compound; symmetry; system; theory; result
tetragonal Zr2PdNiCu2In2; P-4m2, #115; Cd substituting for Cu (Cd_Cu) (site 2 of 2), 1 in 8; DFT-r2SCAN; "length of lattice vector a 4.530 Å; lattice constant c 6.513 Å; average distance from the impurity site to the 8 nearest atoms 2.913 Å; volume change per atom 1.528 %"
rhombohedral AgAl7; R-3m, #166; -; HSEsol; DOS near EF (about ±0.2 eV) 0.326 states/eV per atom
reidite (zirconium silicate); I41/a, #88; Ru substituting for Zr (Ru_Zr), 1 in 4; TASK; "cell spin magnetic moment 2 μB; highest spin moment of any atom 1.704 μB"
Sc4Pd2CuIn; R-3m; -; DFT-r2SCAN; DOS near EF (about ±0.2 eV) 0.584 states/eV per atom
tetragonal Zn2SiSe4; I-42d, #122; -; DFT-HSE06; atomic volume 23.5 Å3/atom
monoclinic Pb5SnS3Se3; Pm, #6; neutral antisite Sn on the Pb sublattice (Sn_Pb) (site 2 of 5), 24-atom cell; vdW-DF3-opt2; calculated HOMO-LUMO gap 0.098 eV
orthorhombic Ba2Mg3In4Al; C222, #21; Sn substituting for Mg (Sn_Mg) (4-fold site), 1 in 9; DFT (LDA); DOS near EF (about ±0.4 eV) 0.437 states/eV per atom
orthorhombic Lu4CS3; Cmmm, #65; -; DFT-PBEsol; calculated bandgap 0.00 eV